At the HSE06 level, the (101) facet of Sr-La compound SrLa₄ [I4/mmm] (11.0 Å thick) (remark: doubtful: it includes the strain energy of another functional's geometry) shows an E_surf of 0.7 J m-2.

According to PBEsol, the Cu-Zn-In-Sn compound Cu₁₀Zn₈InSn [I4/mmm] (remark: doubtful: the cell and its end members may not have kept one structure) has an enthalpy of mixing ΔH_mix from the P4/mmm end members Cu₅Zn₄In and Cu₅Zn₄Sn of -0.685 meV atom⁻¹.

According to r2SCAN, the (001) MgSi₂O₅ surface [Cmcm] (9.6 Å thick) has an ionisation energy of 7.6 eV.

At the optPBE-vdW level, a free-standing 2D crystal of lithium zinc chloride (LiZnCl₃) [C2/m] (1-layer) shows an E_vac − E_CBM of 3.4 eV.

According to r2SCAN, the (0001) surface of Pt3AuSb8 [R-3] (3.8 Å film) has a work function Φ of 4.4 eV.

According to r2SCAN, Pd substituting for Au in Hf3Ir2Au3 [P-62m] (1 in 9) has a length of lattice vector a of 7.281 angstrom, a cell parameter along the c axis of 3.167 angstrom, a mean dopant-site bond length (CN = 12) of 2.985 angstrom and a change in cell volume per atom of -0.443 %.

According to HISS, the (010) surface of Cu2HfS3 [P21/m] (9.1 Å film) has an ionisation energy of 6.0 eV.

According to PBEsol+SOC, the (001) surface of GdScSb [P4/nmm] (8.2 Å film) has a work function Φ of 2.5 eV.

According to HSE06, a substitutional S impurity at the I site (site 1 of 2) in CuFeBr₂I₂ [P1] (1/8 substitution) has a calculated widest DOS gap near the Fermi level EF of 1.285 eV, a calculated energy of the lowest unoccupied state relative to the highest occupied state of 1.285 eV, a net spin magnetization integrated over the cell of 1 Bohr magnetons and a largest local spin magnetic moment μ_spin of 3.930 Bohr magnetons.

At the CAM-B3LYP level, a substitutional O impurity at the S site (4-fold site) in CaBiS₂Br [C2/m] (1/12 substitution) shows a calculated widest DOS gap near the Fermi level EF of 5.149 eV and a calculated energy of the lowest unoccupied state relative to the highest occupied state of 5.149 eV.

At the HSE06 level, the (010) facet of magnesium hafnium titanium nitride (Mg₃HfTi₂N₆) [C2/m] (9.2 Å thick) shows an average nearest-neighbor distance of 1.999 angstrom, a film thickness t from the outermost nuclear positions of 7.688 angstrom and a shortest interatomic distance of 1.931 angstrom.

At the r2SCAN level, a substitutional Ca impurity at the Mg site (next to 2 Cu, 2 La and 8 Mg) in Mg-La-Cu compound Mg₄LaCu [P6̄2m] (1/24 substitution) shows a DOS within ~0.4 eV of EF of 0.602 states/eV per atom.

At the r2SCAN level, the (010) facet of sodium lithium telluride (NaLiTe) [Pnma] (6.8 Å thick) shows an E_surf of 0.4 J m-2.

According to PBEsol, Mg₂TeS [Cm] has an elastic Debye temperature θD of 225.3 K.

At the MS-PBEl level, neutral O in an interstitial position in strontium platinum silicide (SrPt₃Si₂) [P6₃/mmc] (vs. pure elements, 36 atoms/cell) (remark: doubtful: it includes the strain energy of another functional's geometry) shows a defect formation energy of -2.7 eV.

According to PET-MAD-S 1.6+D3(BJ) (machine-learned potential), strontium copper indium selenide (SrCuInSe₃) [P2₁/m] (remark: without LO-TO splitting) has an ω_max(Γ) of 200 cm^-1.

According to r²SCAN+SOC, a substitutional Ag impurity at the In site in Ta-In compound Ta₃In [Pm3̄n] (1/8 substitution) has a substitutional energy of 0.9 eV.

According to HSE06, a substitutional P impurity at the S site (site 1 of 3) in In₆Se₃S₅ [R3m] (1/10 substitution) (remark: doubtful: it includes the strain energy of another functional's geometry) has a substitutional energy of -0.3 eV.

At the PBEsol level, V substituting for Si in Hf2GeSiO8 [Cmm2] (1 in 4) shows a net spin magnetization integrated over the cell of 1 Bohr magnetons and a largest local spin magnetic moment μ_spin of 0.776 Bohr magnetons.

According to r²SCAN+D3(BJ), a substitutional Te impurity at the Br site (site 1 of 3) in ZrIBr₂ [Amm2] (1/16 substitution) has a calculated energy of the lowest unoccupied state relative to the highest occupied state of 0.000 eV.

At the HSE06 level, Sb substituting for Ta in TaSi2 [P3212] (1 in 9) shows a DOS within ~0.4 eV of EF of 0.246 states/eV per atom.

According to vdW-DF, a neutral Br vacancy (site 2 of 3) in potassium lithium bromide (K₂Li₃Br₅) [C2/m] (vs. pure elements, 30 atoms/cell) (remark: doubtful: it includes the strain energy of another functional's geometry) has a defect formation energy of 4.7 eV.

At the HSE06 level, the Y-Pd-Ni-In compound YPdNiIn [F4̄3m] shows a DOS within ~0.2 eV of EF of 0.458 states/eV per atom and a ⟨vF⟩ of 7.145 10⁵ m/s.

According to GW (G0W0@r²SCAN), Mg₃BN₃ [P6₃/mmc] has a calculated widest DOS gap near the Fermi level EF of 2.823 eV and a calculated energy of the lowest unoccupied state relative to the highest occupied state of 2.823 eV.

According to rev-vdW-DF2, Nb substituting for Ti (site 3 of 3) in HfTi3Al2C2 [P3m1] (1 in 12) has a DOS within ~0.4 eV of EF of 0.380 states/eV per atom.

At the HSE06 level, Si substituting for P in Al4PAsSb2 [Amm2] (1 in 4) shows a calculated widest DOS gap near the Fermi level EF of 1.189 eV and a calculated energy of the lowest unoccupied state relative to the highest occupied state of 0.000 eV.

According to r2SCAN, a neutral N vacancy (next to 2 Mo and 4 Nb) in niobium molybdenum nitride (NbMoN₂) [Pmma] (vs. pure elements, 32 atoms/cell) has a defect formation energy of 2.8 eV.

At the optB88-vdW level, Si substituting for P (next to 1 Al and 3 Ga) in Ga3AlP4 [I212121] (1 in 16) shows a calculated widest DOS gap near the Fermi level EF of 1.381 eV and a calculated energy of the lowest unoccupied state relative to the highest occupied state of 0.000 eV.

At the r2SCAN level, the (112̄0) Hf₂AsP surface [R3m] (7.3 Å thick) shows a DOS within ~0.2 eV of EF of 0.420 states/eV per atom.

At the PBEsol level, a substitutional In impurity at the Mg site in chalcopyrite MgSiP₂ (1/10 substitution) shows a substitutional energy of 1.6 eV.

According to r²SCAN+SOC, the Pt-Cu-In compound Pt₂CuIn₄ [R3̄m] has a DOS within ~0.2 eV of EF of 0.421 states/eV per atom.

At the PBEsol level, the (100) facet of barium manganese phosphide (BaMnP) [P4/nmm] (3.8 Å thick) shows a net magnetization of 0.8 μ_B/atom.